DFT results

r²SCAN gives MgPb$_2$S$_2$Se (Immm) a lowest optical-branch frequency at the BZ center (negative for an imaginary mode) of 37.46 cm^-1. GGA-PBEsol gives MnCo$_2$Sn (Fm$\bar{3}$m) an electronic density of states near the Fermi level (within about 0.2 eV) of 0.330 states/eV per atom, an average Fermi velocity of 5.301 10⁵ m/s, a spin polarization ratio near the Fermi energy of 81.94 % and a max. atomic spin moment m$_s$ of 3.146 Bohr magnetons. Experimentally, it has an ordered moment of 4 μB (L2_1, for Mn). GGA-PBEsol gives Ti5InAl4 (P4/mmm) a bulk modulus K of 118 GPa. r²SCAN predicts that Al$_2$BP$_3$ (Imm2) has a calculated energy gap of 1.20 eV. PET-MAD-S 1.6 (machine-learned potential) gives YTlSTe (R3m) a formation enthalpy of -1.49 eV atom⁻¹. PBEsol+SOC predicts that CsLiAg$_2$Br$_4$ (I222) (remark: doubtful: it includes the strain energy of another functional's geometry) has a formation enthalpy of -1.07 eV atom⁻¹. DFT-LDA gives NbGeP (P4/nmm) a calculated energy gap of 0.00 eV. PET-OMat-S (machine-learned potential) gives Ti2AgNiAl2 (P-6m2) a lowest optical-branch frequency at the BZ center (negative for an imaginary mode) of 84.20 cm^-1. r2SCAN+D3(BJ)-ATM gives germanium(IV) selenide (GeSe$_2$) (I$\bar{4}$2d) (+3% (110) biaxial strain) an average high-frequency dielectric constant of 6.411 and a directionally averaged long-wavelength refractive index of 2.532. When unstrained GeSe2 (phase not stated) is measured, the refractive index is 3.32 (at 589 nm, greatest principal value). rVV10 gives alpha-germanium(II) selenide (Pnma) a calculated energy gap of 0.80 eV. Experiment gives it a band gap of 1.08 eV (indirect). GGA-PBEsol predicts that OsTl$_2$ (I4/mmm) has an electronic density of states near the Fermi level (within about 0.2 eV) of 0.993 states/eV per atom and an average Fermi velocity of 2.991 10⁵ m/s. MS-PBEl gives PtCoZnGa (F$\bar{4}$3m) (remark: not the ground state) a V/N of 13.3 Å3/atom. r2SCAN+D3(BJ)-ATM gives Sr$_5$MgO$_6$ (C2/m) (+1% (100) biaxial strain) a strain energy per atom of 1.919 meV per atom and a mean in-plane stress (negative in compression) of 1.926 GPa. LC-ωPBE gives silicon(IV) oxide (SiO$_2$) (I4$_1$/amd) a calculated energy gap of 14.40 eV. As measured, SiO2 (amorphous, fused silica) has a band gap of 9.0 eV (298 K). r²SCAN gives dimanganese boride (Mn$_2$B) (I4/mcm) (remark: without LO-TO splitting) an ω$_{max}$(Γ) of 637 cm^-1. GGA-PBEsol predicts that Sr2GeO4 (Ama2) (-2% biaxial strain in the (010) plane) has a V/N of 15.1 Å3/atom.